TaNbSe8I (I422, #97) by r2SCAN meta-GGA (remark: doubtful: it includes the strain energy of another functional's geometry) -> energy of mixing from Ta2Se8I and Nb2Se8I in the I422 structure 0.059 meV/atom
Ta3NbSe16I2 (F222, #22) by DFT (PBEsol) -> energy of mixing from Ta2Se8I and Nb2Se8I in the I422 structure -0.836 meV/atom